## dimolybdenum nitride (Mo2N) (space group I41/amd), dilute Y_Mo
r²SCAN results
remark: with a chemical potential of 0.0 eV for the replaced atom
heat of solution from its element: -1.04 eV

## BaMg2OsH8 (space group P42/mmc), (001)-oriented surface, terminated by half a plane of BaH2 over H, from the bulk band edges
HSE06 results
electron affinity: 1.36 eV

## monoclinic zirconium oxide (space group P21/c), F_O
HSE06 results
remark: shallow levels aren't counted
highest stable charge: 1 e
lowest stable charge: 0 e

## CaGe(PO4)2 (space group C2/c), (20-1)-oriented surface, terminated by half a plane of CaO2 over 2 O, P, GeO2, P, 2 O, CaO2 and 2 O, from the bulk band edges
r²SCAN results
ionization energy: 8.32 eV

## Ta2V0.333Mg0.667O6 (space group P42/mnm), random alloy
r²SCAN+U results
volume: 11.5 Å³/atom

## wurtzite ZnO (space group P63mc), Mg on Zn's site next to N on O's site
HSE06 results
remark: the host may rearrange around Mg_Zn–N_O(+3)
metastable transition level above valence band (+3/+2): 0.74 eV
metastable transition level below conduction band (+3/+2): 1.79 eV

## H-LaBO3 (space group P21/m), O vacancy, site 2e at 0.83 0.25 0.88, in the growth that favours it most
r²SCAN with HSE06 band edges results
formation energy with Fermi level in mid gap: 0.72 eV

## yttrium gallium garnet (YGG), Si_Ga, Wyckoff position 24d at (0.38, 0, 0.25), chemical potential limit that minimizes the defect formation energy
r²SCAN with HSE06 band edges results
formation energy with Fermi level in mid gap: -1.23 eV

## α-Al2O3 (space group R-3c), Cl on O's site next to a vacancy of Al
PBE0 results
remark: Cl_O–v_Al(+2) can rearrange into a lower defect; Cl_O–v_Al can rearrange into a lower defect
transition level above valence band (+2/+1): 1.33 eV

## KTbS2 (space group R-3m), Tb_K, at the allowed chemical potentials that minimize its formation energy
r²SCAN+rVV10 with HSE06 band edges results
remark: further charges may be stable
formation energy with Fermi level in mid gap: -1.08 eV

## Ta2Pd3Se8 (space group Pbam), V_Se, 4h position, fractional coordinates 0.07, 0.38, 0.5
r²SCAN with HSE06 band edges results
remark: further charges may be stable
zero phonon line (electron capture at charge +1): 0.90 eV
relaxation energy (electron capture at charge +1): 0.09 eV
emission peak if radiative (electron capture at charge +1): 0.81 eV
emission width at 300 K (electron capture at charge +1): 0.16 eV

## AgCuHgSiS4 (space group I-4), V_Si
r²SCAN with HSE06 band edges results
unpaired electrons (charge +3): 1
unpaired electrons (charge +2): 0.00
unpaired electrons (charge 0): 0.00
unpaired electrons (charge -1): 1
unpaired electrons (charge -2): 0.00

## BiFeIrO6 (space group P-31c), (0001) surface, ending in half a plane of Fe over 3 O
r²SCAN results
tensile surface stress averaged over directions: -3.6 N/m

## iron trigallide (FeGa3) (space group P42/mnm), (100)-oriented surface, terminated by half a plane of Ga over FeGa2, from the bulk band edges
r²SCAN results
ionization energy: 4.64 eV

## Cd2Sn2AsP3 (space group C2), Sn_Cd
HSE06 results
remark: further charges may be stable
transition level above valence band (+2/+1): 0.94 eV
transition level below conduction band (+2/+1): 0.02 eV
transition level above valence band (+1/0): 0.97 eV
transition level below conduction band (+1/0): 0.00 eV

## BaLa2S4 (space group Pnma), (100) surface, ending in Ba over S
r²SCAN+rVV10 results
surface energy: 0.79 J/m2